Calculated properties

gas-phase reaction P(NEt2)3 → P(NHEt)(NEt2)2 + C2H4
functional: ωB97M(2)//PBE0-D3(BJ)
remark: not checked against measurements
reaction enthalpy at 298 K: 77.3 kJ/mol

formation of Al(N(CH3)2)* and H* from AlH(N(CH3)2)* on the (110) face of molybdenum
functional: rev-vdW-DF2
r(Al···H) of the scissile bond in the transition structure: 2.23 angstrom
magnitude of the imaginary vibrational wavenumber at the saddle point, slab kept rigid: 318 1/cm
net atomic Bader charges summed over the adsorbate in the transition state: -0.19 e
zero-point energy contribution to the forward activation barrier: -0.02 eV

elementary step IrCl(CO)3* + B* → Ir(CO)3* + BCl* on Ir(111)
functional: r²SCAN+rVV10//rev-vdW-DF2
remark: this method puts whole depositions too far uphill
ΔEr (each adsorbed species calculated separately): -0.59 eV

hcp Hf twin boundary with twin plane (32-52)
functional: DFT (r2SCAN)
remark: a lower structure may exist; may depend on the cell's size
smallest distance between two Hf atoms: 2.81 angstrom